Computed values

Within DFT (r2SCAN), SiGe (F-43m) at 6.25% O occupancy of the Si site (1.5×10²¹ O atoms per cm³) (ordered alloy, periodic array of neutral dopants, at the undoped r2SCAN lattice, site symmetry mm2) (remark: not checked against measurements; the host is distorted throughout the cell; another form is close in energy, and other methods may prefer it) is found to have a dopant-induced linear strain normalized to dopant density of -3.62 Å^3 and a calculated change in Eg due only to the lattice strain from the dopants of -0.025 eV.